Simulation summary

metal-ferroelectric-metal stack of (001)-oriented Pca2_1 HfO2 and Si-terminated WSi2(001) at zero bias, 8 cation planes thick, tetragonal WSi2 strained to fit the film, abrupt single-domain model, polarization counted from cubic fluorite, at the interface that the polarization points away from / r2SCAN+rVV10 (remark: not checked against measurements) / d_int (last cation plane of the film to first plane of the electrode) 2.70 Å / Δz_buckling (first electrode layer) 0.31 Å / QTAIM charge per unit area on the closer half of the electrode 4.62 e/nm² / ⟨q_Bader⟩ of the film's outermost O atoms -1.50 e / max. height of film O above the film's terminating cation layer 1.76 Å
a shorted capacitor of tetragonal (P42/nmc) ZrO2 (100) between Si-ended CoSi2(001) electrodes, 8 cation planes thick, clamped to the polar phase's lattice, pseudocubic indices, fourfold axis in the plane along the polar phase's long axis, fluorite-type CoSi2 strained to fit the film, abrupt single-domain model, at the narrower of its two interfaces / r2SCAN+rVV10 (remark: not checked against measurements; the film's middle turned polar; the film reconstructed here) / d_int (last cation plane of the film to first plane of the electrode) 2.48 Å / Δz_buckling (first electrode layer) 0.11 Å / QTAIM charge per unit area on the closer half of the electrode 2.80 e/nm² / ⟨q_Bader⟩ of the film's outermost O atoms -1.49 e / max. height of film O above the film's terminating cation layer 0.86 Å
MFM capacitor of tetragonal (P4mm) KNbO3 (001) with its Ru-terminated RuAl(001) top and bottom electrodes shorted, 17 cation planes thick, ending in NbO2, CsCl-type RuAl strained to fit the film, abrupt single-domain model, at the interface that the polarization points toward / r2SCAN+rVV10 (remark: not checked against measurements; the electrode is strained by up to 5.8%) / d_int (last cation plane of the film to first plane of the electrode) 1.95 Å / Δz_buckling (first electrode layer) 0.00 Å / QTAIM charge per unit area on the closer half of the electrode 0.21 e/nm² / ⟨q_Bader⟩ of the film's outermost O atoms -1.16 e / max. height of film O above the film's terminating cation layer -0.13 Å
a shorted capacitor of wurtzite Al0.67Sc0.33N (0001) between MoO2-ended SrMoO3(001) electrodes, 8 cation planes thick, ordered alloy with zigzag chains of the rarer cation, cubic perovskite SrMoO3 strained to fit the film, single domain, polarity named as it started, at the interface that the polarization points away from / r2SCAN+rVV10 (remark: not checked against measurements; the film didn't stay uniform, so its phase and any polarization are only the starting ones; an electrode reconstructed; an interface reacted) / d_int (last cation plane of the film to first plane of the electrode) 2.55 Å / Δz_buckling (first electrode layer) 2.87 Å / QTAIM charge per unit area on the closer half of the electrode 0.33 e/nm² / ⟨q_Bader⟩ of the film's outermost N atoms -1.88 e / max. height of film N above the film's terminating cation layer 2.50 Å